First-principles data

RbHgMnBr$_{5}$ in C2/c | r2SCAN+U+rVV10 shifted to the HSE06 gap | n(0): 1.94 | electronic contribution to the dielectric constant: 3.76 | n(589 nm): 2.05 | long-wavelength refractive-index anisotropy: 0.117 | Δn at 589 nm: 0.145 | lowest photon energy with direct absorption coefficient α$_{dir}$ ≥ 1 μm⁻¹: 2.73 eV
Hf2N2S in P-3m1 | r2SCAN shifted to the HSE06 gap | n(0): 2.73 | electronic contribution to the dielectric constant: 7.45 | n(589 nm): 2.86 | long-wavelength refractive-index anisotropy: 0.011 | Δn at 589 nm: 0.010 | lowest photon energy with direct absorption coefficient α$_{dir}$ ≥ 1 μm⁻¹: 3.40 eV
Ba$_{3}$Bi$_{2}$O$_{8}$ in R$\bar{3}$m | r2SCAN shifted to the HSE06 gap | n(0): 2.00 | electronic contribution to the dielectric constant: 4.00 | n(589 nm): 2.09 | long-wavelength refractive-index anisotropy: 0.038 | Δn at 589 nm: 0.042 | Abbe number: 12
Cs2CuCdCl6 in I4/mmm | r2SCAN+rVV10 shifted to the HSE06 gap | n(0): 1.89 | electronic contribution to the dielectric constant: 3.59 | n(589 nm): 2.02 | long-wavelength refractive-index anisotropy: 0.127 | Δn at 589 nm: 0.215 | lowest photon energy with direct absorption coefficient α$_{dir}$ ≥ 1 μm⁻¹: 2.53 eV
Ba$_{6}$PdSe$_{5}$ in C2/m | r2SCAN+rVV10 shifted to the HSE06 gap | n(0): 2.42 | electronic contribution to the dielectric constant: 5.85 | n(589 nm): 2.90 | long-wavelength refractive-index anisotropy: 0.002 | Δn at 589 nm: 0.034 | lowest photon energy with direct absorption coefficient α$_{dir}$ ≥ 1 μm⁻¹: 2.23 eV
C$_{7}$H$_{6}$N$_{4}$S in P$\bar{1}$ | r2SCAN+rVV10 shifted to the HSE06 gap | n(0): 1.91 | electronic contribution to the dielectric constant: 3.65 | n(589 nm): 2.03 | long-wavelength refractive-index anisotropy: 0.636 | Δn at 589 nm: 0.822 | Abbe number: 6.7
Rb$_{3}$Tm$_{2}$PuS$_{6}$ in C2/m | r2SCAN+rVV10 shifted to the HSE06 gap | n(0): 2.07 | electronic contribution to the dielectric constant: 4.27 | n(589 nm): 2.13 | long-wavelength refractive-index anisotropy: 0.110 | Δn at 589 nm: 0.136 | lowest photon energy with direct absorption coefficient α$_{dir}$ ≥ 1 μm⁻¹: 2.94 eV
half-Heusler HfRhAs in F-43m | r2SCAN shifted to the HSE06 gap | n(0): 3.87 | electronic contribution to the dielectric constant: 15.0 | n(589 nm): 4.33 | lowest photon energy with direct absorption coefficient α$_{dir}$ ≥ 1 μm⁻¹: 1.04 eV | calculated optical absorption onset relative to E$_{g}$: 0.05 eV | lowest photon energy with direct absorption coefficient α$_{dir}$ ≥ 10 μm⁻¹: 2.19 eV